DFT results

Al1 N1, O_N–Hf_Al, charge -1, spin 1/2, about Cs symmetry
functional: DD-PBE0 on HSE06 geometries
integrated spin density summed over all Al sites: 0.32 electrons
integrated spin density summed over all Hf sites: 0.41 electrons
integrated spin density summed over all N sites: 0.25 electrons
integrated spin density summed over all O sites: 0.02 electrons

theta-Al2O3, Hf_Al, charge 0, spin 1/2, on the Al site with 6 O at a mean 1.93 Å, about Cs symmetry
functional: r2SCAN on HSE06 geometries
integrated spin density summed over all Al sites: 0.22 electrons
integrated spin density summed over all Hf sites: 0.42 electrons
integrated spin density summed over all O sites: 0.36 electrons